We ran DFT (r2SCAN) on zinc at the coincidence boundary joining the (110) planes of molybdenum and body-centred cubic tantalum (solute on the most open Mo site, 0.63 nm² per solute atom, 9:8 surface-cell match, 19.5° rotation, Ta strain 1.1% and 1.1%) (remark: not checked against measurements; an idealized interface, with no sites tried inside the Ta; an atom of the conductor has entered the other material) and found that its segregation energy from substitutional solution in bulk molybdenum (negative when the solute is bound) is -0.38 eV.
We ran rev-vdW-DF2//r²SCAN+rVV10 on amorphous Si₂N₂O with 1.7 NH₂, 3.4 OH and 3.4 NH per nm², after adsorbing 5.1 HF per nm² (1.18 nm² slab cell) (remark: a rebuilt layer, which a real surface needn't reach; one patch of a glass that a learned potential made; the starting surface has a lower form) and found that its surface-modification-induced change in vacuum level relative to the electrostatic potential at the slab center is 0.09 eV.
We ran RPBE on Ga diffusion along the Σ5(310)[001] STGB in fcc Cu (remark: the same calculation in r2SCAN missed its lab check) and found that its segregation energy from the energetically most favorable site in bulk copper (negative if exothermic) is -0.17 eV.
We ran DFT (r2SCAN) on Ni at the Mo(110)/TiN(111) coincidence interface with N-terminated TiN (area per solute 0.98 nm², supercell with 14:13 surface cells, rotation angle 0.8°, in-plane strains in TiN of 0.2% and -2.7%) (remark: this method missed its lab check; an idealized interface, with no sites tried inside the TiN; the fracture surfaces are metastable) and found that its Rice-Wang embrittlement energy per solute atom, signed negative for embrittlers and positive for cohesion enhancers, solute ending up on the TiN fracture surface is -0.71 eV and its change in Griffith work of interfacial separation due to the solute, per unit area, solute on the TiN free surface after cleavage is -0.12 J/m².
We ran harmonic transition-state theory on RPBE//rev-vdW-DF2 on the reaction SiH3CH3* → CH3* + SiH3* on Si-terminated NiSi2(111) precovered with 5.2 CH3 per nm² (slab cell with a surface area of 1.15 nm²) and found that its log10 of the reverse rate coefficient in s⁻¹ per surface site at 300 °C, for unit coverages of the reacting species is -6.1 and its log10 of the reactive uptake coefficient at 300 °C, excluding site blocking by the layer is -26.5.
We ran DFT (r2SCAN) on the Al_Si-Hᵢ associate in low quartz (silicon dioxide) (spin-polarized, total moment 1 μB at charge state +1 and 0 μB at charge state 0) (remark: one charge would lose its carrier to a band; depends on the cell's size; such values missed their lab check) and found that its ħω_eff, charge state q = +1, along the +1/0 configuration coordinate is 23 meV, its E_rel (q = 0, from the q = +1 geometry) is 0.50 eV, its Huang-Rhys parameter for charge state 0, from the relaxed geometry of charge state +1 is 7.7, its ħω_eff, charge state q = 0, along the +1/0 configuration coordinate is 33 meV and its photoluminescence linewidth at 0 K for recombination of a conduction-band electron with the defect in charge state +1 is 0.52 eV.
We ran DFT-PBEsol on the band of the symmetric C-H stretch of CH3 bonded to N (one mode per cell) at the reacting site after the step NMe2* → NMe* + CH3* (earlier: NMe2 is adsorbed alone) on clean Ru(0001) surface (1.0 nm² per periodic cell) (remark: such values missed their lab check in r2SCAN+rVV10; the product may have lower forms) and found that its wave number (harmonic) is 2916 cm-1.
When the Cᵢ defect in ordered In₀.₅Al₀.₅P (space group P4̄m2, no. 115) is calculated with r²SCAN with HSE06 band edges (remark: a lower state may be missing), the lowest charge state that is stable is -1 e.